Computed values

Q: What does DFT (r2SCAN) give for neutral antisite Zn on the Te sublattice (ZnTe) (next to 2 Cd and 2 Mg) in orthorhombic Mg2CdZnTe4 in Pmm2 (supercell size: 32 atoms, reference: pure elements)?
A: The defect formation energy is 3.81 eV.